Computed values

Sb2SiSe5 [P-1] | r2SCAN+rVV10 | theoretical density: 4.60 g/cm³ | signed distance to the hull of all other phases (positive above): 37 meV atom⁻¹ | cohesive energy (E_coh): 3.32 eV/atom
Ba2CuTaTe5 [Cmcm] | r2SCAN meta-GGA | theoretical density: 5.74 g/cm³ | signed distance to the hull of all other phases (positive above): 141 meV atom⁻¹ | cohesive energy (E_coh): 4.03 eV/atom
Mn2IrAl [P4/mmm] | r2SCAN meta-GGA | theoretical density: 9.83 g/cm³ | signed distance to the hull of all other phases (positive above): 13 meV atom⁻¹ | cohesive energy (E_coh): 4.83 eV/atom | DOS at EF: 0.48 per eV per atom
BiScIrO6 [P321] | r2SCAN+rVV10 | theoretical density: 7.85 g/cm³ | signed distance to the hull of all other phases (positive above): 18 meV atom⁻¹ | cohesive energy (E_coh): 5.30 eV/atom
MgCoS2 [P2_1/c] | r2SCAN+rVV10 | theoretical density: 2.98 g/cm³ | signed distance to the hull of all other phases (positive above): 135 meV atom⁻¹ | cohesive energy (E_coh): 4.20 eV/atom
NiPd3Cu2 [P-3m1] | r2SCAN meta-GGA | theoretical density: 10.56 g/cm³ | signed distance to the hull of all other phases (positive above): 23 meV atom⁻¹ | cohesive energy (E_coh): 4.19 eV/atom | DOS at EF: 0.54 per eV per atom
YFeIr [Cmcm] | r2SCAN meta-GGA | theoretical density: 10.79 g/cm³ | signed distance to the hull of all other phases (positive above): 38 meV atom⁻¹ | cohesive energy (E_coh): 5.86 eV/atom | DOS at EF: 0.55 per eV per atom
Cu3NiO6 [P2_1] | r2SCAN+U | theoretical density: 6.15 g/cm³ | signed distance to the hull of all other phases (positive above): 67 meV atom⁻¹ | DOS at EF: 0.11 per eV per atom
Cu4MoO5 [I-4] | r2SCAN meta-GGA | theoretical density: 5.25 g/cm³ | signed distance to the hull of all other phases (positive above): 59 meV atom⁻¹ | cohesive energy (E_coh): 4.63 eV/atom
ScCrTaO7 [P-1] | r2SCAN+rVV10 | theoretical density: 5.07 g/cm³ | signed distance to the hull of all other phases (positive above): 21 meV atom⁻¹ | cohesive energy (E_coh): 6.40 eV/atom
Ta2Co9Si [P-3m1] | r2SCAN meta-GGA | theoretical density: 11.09 g/cm³ | signed distance to the hull of all other phases (positive above): 141 meV atom⁻¹ | cohesive energy (E_coh): 5.33 eV/atom | DOS at EF: 0.61 per eV per atom
Al2V3O6 [Fddd] | r2SCAN+U | theoretical density: 4.69 g/cm³ | signed distance to the hull of all other phases (positive above): 156 meV atom⁻¹
CdCr2Te2 [P-4m2] | r2SCAN meta-GGA | theoretical density: 5.59 g/cm³ | signed distance to the hull of all other phases (positive above): 280 meV atom⁻¹ | cohesive energy (E_coh): 2.63 eV/atom | DOS at EF: 0.25 per eV per atom
CuMn(CO3)2 [P2/c] | r2SCAN+U | theoretical density: 4.02 g/cm³ | signed distance to the hull of all other phases (positive above): 4 meV atom⁻¹
PtGaTaTe5 [C2/m] | r2SCAN+rVV10 | theoretical density: 8.18 g/cm³ | signed distance to the hull of all other phases (positive above): 51 meV atom⁻¹ | cohesive energy (E_coh): 4.13 eV/atom | DOS at EF: 0.23 per eV per atom
FrAcPo2 [Fm-3m] | r2SCAN+rVV10 | theoretical density: 8.90 g/cm³ | signed distance to the hull of all other phases (positive above): 275 meV atom⁻¹
Cu2NiCl6 [C2/m] | r2SCAN+U | theoretical density: 3.33 g/cm³ | signed distance to the hull of all other phases (positive above): 25 meV atom⁻¹
NaLi2Ni(CO3)(PO4) [P2_1] | r2SCAN+U | theoretical density: 3.09 g/cm³ | signed distance to the hull of all other phases (positive above): 34 meV atom⁻¹
RuO4 (ruthenium tetroxide) [C2/c], nonmagnetic calculation | r2SCAN meta-GGA | theoretical density: 3.50 g/cm³ | cohesive energy (E_coh): 4.21 eV/atom [experiment: RuO4 (monoclinic, C2/c): density = 3.29 g/cm³ (298 K)]
Ca3RuInP4 [Cc] | r2SCAN meta-GGA | theoretical density: 3.73 g/cm³ | signed distance to the hull of all other phases (positive above): 185 meV atom⁻¹ | cohesive energy (E_coh): 4.06 eV/atom | DOS at EF: 0.45 per eV per atom
HfTa2W4 [P1] | r2SCAN meta-GGA | theoretical density: 17.26 g/cm³ | signed distance to the hull of all other phases (positive above): 56 meV atom⁻¹ | cohesive energy (E_coh): 7.81 eV/atom | DOS at EF: 0.51 per eV per atom
UPt3 [Pm-3m] | r2SCAN meta-GGA | theoretical density: 19.10 g/cm³ | signed distance to the hull of all other phases (positive above): 11 meV atom⁻¹ | cohesive energy (E_coh): 6.50 eV/atom | DOS at EF: 1.03 per eV per atom [experiment: UPt3 (hexagonal, P63/mmc): density = 19.4 g/cm³]
HfZr4C4 [P-1] | r2SCAN meta-GGA | theoretical density: 7.54 g/cm³ | signed distance to the hull of all other phases (positive above): 1 meV atom⁻¹ | DOS at EF: 0.25 per eV per atom
LaBiO2 [P2_1/m], nonmagnetic calculation | r2SCAN+rVV10 | theoretical density: 7.13 g/cm³ | cohesive energy (E_coh): 5.58 eV/atom | DOS at EF: 0.077 per eV per atom